DFT results

Task: estimate the SevenNet-0 (machine-learned potential) result for the strontium copper hydride Sr2CuH6 (P-3m1, no. 164).
Answer: bulk modulus 50 GPa

Task: estimate the r²SCAN result for SrAg2SeTe (P3m1, no. 156) (+3% isotropic strain within the (10-10) plane).
Answer: energy relative to the unstrained cell 10.87 meV/atom and mean in-plane stress, positive in tension 2.082 GPa